First-principles data

With MACE-MPA-0 (machine-learned potential), we obtain for Pt₃Pd₄NiSi₈ (Pm, monoclinic) a lowest Γ-point phonon frequency excluding acoustic modes (imaginary reported as negative) of 54.69 1/cm.